Computed values

(1 0 0) orthorhombic Nb2CN surface (Imm2), 8.9 Å film by DFT (PBEsol) => surface energy 3.04 J m⁻²
(0 0 1) rock-salt ScSb surface, 8.8 Å film by DFT (PBEsol) (remark: doubtful: it includes the strain energy of another functional's geometry) => surface energy 0.72 J m⁻²